formula	space group	system	method	remark	result
orthorhombic CdSiAsP	I2₁2₁2₁	O replacing P	r2SCAN with HSE06 band edges	further charges may be stable	(+1/−1) defect level above the top of the valence band 1.35 eV; (+1/−1) defect level below the bottom of the conduction band 0.49 eV
cubic Ru₂HfSi	Fm3̄m	N replacing Si	r2SCAN with HSE06 band edges	further charges may be stable	(0/−1) defect level above the top of the valence band 0.00 eV; (0/−1) defect level below the bottom of the conduction band 0.84 eV; (−1/−3) defect level above the top of the valence band 0.10 eV; (−1/−3) defect level below the bottom of the conduction band 0.73 eV